DFT results

With r2SCAN+rVV10, we obtain for face-centered cubic Al(111) deposited on hexagonal HfB₂(0001) a work of separation W_sep of 3.64 J/m^2, a shortest interatomic distance across the interface of 2.75 angstrom and a Φ(Al) − Φ(HfB₂) of -0.803 eV.
With r2SCAN+rVV10, we obtain for hexagonal Mg(10-10) deposited on hexagonal Zr(10-10), fit 2 a work of separation W_sep of 2.15 J/m^2, a shortest interatomic distance across the interface of 2.90 angstrom and a Φ(Mg) − Φ(Zr) of -0.269 eV.
Calculations on AlSr on amorphous HfO2 with r2SCAN with HSE06 band edges (remark: a learned potential made the glass; doubtful) yield a hole injection barrier of 4.57 eV.
With r2SCAN+rVV10, we obtain for orthorhombic IrGe(011) deposited on hexagonal AlN(11-20) a shortest interatomic distance across the interface of 1.98 angstrom and a dipole-induced potential shift at the interface of 0.695 eV.
With r2SCAN+rVV10 with HSE06 band edges, we obtain for P-43m Cu3NbSe4(110) on P-4m2 CdZnTe2(100) [zincblende (110)] a valence band lineup (Cu₃NbSe₄ measured from CdZnTe₂) of -0.339 eV and a conduction band lineup (Cu₃NbSe₄ measured from CdZnTe₂) of 0.280 eV.
Calculations on I4/mmm Ba4Sb2O(001) on Fd-3m Si(110), fit 3 with r2SCAN+rVV10 yield a work of separation W_sep of 0.989 J/m^2, a shortest interatomic distance across the interface of 2.63 angstrom and a dipole-induced potential shift at the interface of -2.06 eV.
With r2SCAN+rVV10, we obtain for cubic Laves phase MgCu₂(111) deposited on cubic BaSnO₃(100), fit 2 a shortest interatomic distance across the interface of 1.96 angstrom and a dipole-induced potential shift at the interface of -0.666 eV.
Calculations on P4/mmm FePt(100) on Cmcm DyCl3(010) with r2SCAN+rVV10 (remark: this method failed a lab check: work of separation) yield a work of separation W_sep of 0.317 J/m^2.
Calculations on the CsCl-type HoRh(100)/tetragonal GeO₂(100) interface with r2SCAN+rVV10 with HSE06 band edges (remark: this method failed a lab check: a barrier's change between two metals on one substrate; 4f levels left out) yield an electron injection barrier of -0.198 eV and a hole injection barrier of 3.95 eV.
With r2SCAN+rVV10, we obtain for Fm-3m ScSe(100) on Fm-3m LiBr(100) a shortest interatomic distance across the interface of 2.65 angstrom and a dipole-induced potential shift at the interface of 0.353 eV.
Calculations on CaCu2O4 (I41/a) with PBEsol yield a ΔH_f of -1.4 eV/atom.
With r2SCAN, we obtain for HfNbS (Pnma) a volume of 17 Å³ per atom.